First-principles data

crystal & symmetry & system & theory & remark & result \\
\hline
pristine cobalt (0001) substrate & - & P atom (bonded to 3 Co of the surface) of reacted PCl3 (split into P (on Co) and 3 × Cl (on Co)), coverage 1.19 per nm² & PBEsol ΔSCF on r2SCAN+rVV10 geometries & not checked against measurements; other products may be lower & work-function-corrected P 2p3/2 binding energy shift vs. P with 3 bonded Cl neighbours in PCl$_{3}$ vapour (Φ of the adsorbate-free surface added) -6.44 eV \\
uncovered β-Mo$_{2}$N (001) surface & - & ordered monolayer of the thiol C4H10S (R-SH → RS* + ½ H2, R = butyl), 3.69 molecules per nm², 2 per cell & rev-vdW-DF2 & not checked against measurements; r2SCAN+rVV10's magnetism here may be an artefact & WF of the uncoated surface 4.14 eV \\
Nb & Im$\bar{3}$m & point defect $\mathrm{B_{i}}$, most stable site, B next to 6 Nb, B taken from B2H6 with release of H2 & r2SCAN & this method missed its lab check on heats of solution & solution energy E$_{sol}$ excluding zero-point energy 0.05 eV; E$_{sol}$ (with ZPE) -0.28 eV \\
C on Si's site with added H near the interface of pseudomorphic Si0.75Ge0.25 on Si(001) & - & 3.4 Å into the Si from interface 1 & r2SCAN & one site in one model; this method missed its lab check & C-H bond length, charge state 0 1.122 Å; harmonic-approximation C-H stretch wavenumber ν̃ at q = 0 2547 cm^-1; anharmonic C-H stretch LVM frequency, charge state 0 2171 cm^-1; harmonic C-D bond-stretching wavenumber, charge state q = 0 1870 cm^-1; C-D stretch frequency including anharmonicity, defect charge 0 1679 cm^-1 \\
slab model of the tetragonal ZrO$_{2}$ (112) surface (P42/nmc, free-standing, 8 cation layers) & - & indexed on a 3.6 × 3.6 × 5.2 Å cell, with 4 H2O taken up on each face per 37 Å² cell & r2SCAN+rVV10 & this method missed its lab check; the bare film is only metastable; it may have no barrier to the lower form; only metastable & reaction energy per H$_{2}$O taken up by the bare film (negative if exothermic) -1.461 eV \\
a single Pt adatom on Au(111) under 3% of biaxial tension & - & - & transition-state theory on RPBE with r2SCAN+rVV10's prefactor & not checked against measurements; the prefactor is assumed, and may be tenfold off & Γ$_{ex}$ per path for adatom exchange with a surface atom at 25 °C 960000 s⁻¹; Γ$_{ex}$ per path for adatom exchange with a surface atom at 100 °C 1.9e+07 s⁻¹; Γ$_{ex}$ per path for adatom exchange with a surface atom at 250 °C 5.5e+08 s⁻¹; Γ$_{ex}$ per path for adatom exchange with a surface atom at 400 °C 3.6e+09 s⁻¹ \\
amorphous In-Zn oxide (In:Zn = 2:1) & - & H atom (neighbours Zn at 1.78 Å (which has 3 O), In at 2.06 Å (6 O); nearest O at 2.56 and 2.60 Å) at an O vacancy with one H 2.7 Å away (charge -1; as H on metal; the missing O was bonded to 3 In and 1 Zn; the metals nearest to the vacant site are In at 1.5 Å, In at 2.1 Å, Zn at 2.2 Å, In at 2.4 Å and In at 3.7 Å) & r2SCAN & such values missed their lab check, which had only other elements; a learned potential made the glass; it may ionize in a larger cell; metals trap two of the electrons, and in HSE06 such forms are almost never as stable as charge +1 & ²H quadrupolar coupling constant (C_Q) 0.026 MHz; quadrupolar asymmetry parameter η$_{Q}$ 0.56 \\
zinc-blende GaAs & F-43m & C on As's site next to Te on As's site, charge 0, atom: C with 4 Ga at 2.02 to 2.05 Å, part of the defect & PBEsol ΔSCF on r2SCAN geometries & such values missed their lab check; one k-point can split like atoms by about 0.3 eV & C 1s core-level binding energy shift relative to substitutional C on the As site in charge state -1 0.26 eV \\